At the ωB97X-D3(BJ) level, gaseous Co(vtms)(CO)2(NO)⁻ (doublet, anion of: dicarbonyl(nitrosyl)(vinyltrimethylsilane)cobalt) shows a smallest C-Co-vtms angle of 103 degrees, a largest C-Co-vtms angle of 122 degrees and a N-Co-vtms angle of 105 degrees.